formula  theory  remark  log10 of the high-pressure rate constant in s⁻¹ (200 °C)  log10 of the high-pressure rate constant in s⁻¹ (300 °C)  log10 of the high-pressure rate constant in s⁻¹ (400 °C)
the gas-phase reaction HfCl3(NEt2) → HfHCl3 + EtN=CHMe  transition-state theory on ωB97M-V//PBE0-D3(BJ)  not checked against measurements; the saddle lies below the separated products  -6.0  -2.7  -0.3
gas-phase reaction ZnCl(NEtMe) → ZnHCl + MeN=CHMe  transition-state theory on PBE0-D3(BJ)  not checked against measurements  -5.9  -2.5  -0.1
the gas-phase reaction Zr(NHiPr)(NMe2)3 → ZrH(NMe2)3 + HN=CMe2  transition-state theory on r2SCAN-D4//PBE0-D3(BJ)  not checked against measurements; the saddle lies below the separated products  -3.1  -0.3  1.7
gas-phase reaction AlH2(NHtBu) → AlH + tBuNH2  transition-state theory on ωB97M-V//PBE0-D3(BJ)  not checked against measurements  -18.4  -12.8  -8.9